PBEsol ΔSCF on r2SCAN+rVV10 geometries run on clean β-Ga2O3(010) surface, surface Ga atom (bonded to 3 O, and to N of the adsorbate; 0.1 Å below the adsorbate-free surface's top heavy atom) beside intact adsorbed aniline, coverage 0.73 per nm² (remark: its lab check passed, but had no case like this; the surface is metastable, as it has a lower form; its calibration, in a metal, may not carry over) finished: Ga 2p3/2 core-level binding energy (CLBE, from the surface's pre-adsorption vacuum level, aligned to one measured peak) = 1122.82 eV